Computed values

Formula  Theory  Remark  Calculated insulator band gap [eV]
Ti₀.₇Sm₀.₃O₁.₈₅/4H-SiC  dielectric-dependent PBE0  a learned potential made the glass; 4f levels left out  4.801
TiₓSi₁₋ₓO₂ (x = 0.7)/ML MoS₂  dielectric-dependent PBE0  a learned potential made the glass; this method failed its lab check  5.901
GeₓTi₁₋ₓO₂ (x = 0.6)/GaN  dielectric-dependent PBE0  a learned potential made the glass  6.540
Be₀.₆Nd₀.₄O₁.₂/InP  dielectric-dependent PBE0  a learned potential made the glass; this method failed its lab check; 4f levels left out  6.015